Calculated properties

r2SCAN+rVV10 run on PdTa₂O₇ (palladium tantalum oxide) [Cmmm] finished: density = 7.27 g/cm^3, signed distance to the hull of all other phases (positive above) = 244 meV per atom, cohesive energy per atom = 6.21 eV/atom, Fermi-level density of states = 0.14 per eV per atom
r²SCAN run on Na-Mg compound NaMg₄ [P2₁/m] finished: density = 1.60 g/cm^3, signed distance to the hull of all other phases (positive above) = 17 meV per atom, cohesive energy per atom = 1.57 eV/atom, Fermi-level density of states = 0.39 per eV per atom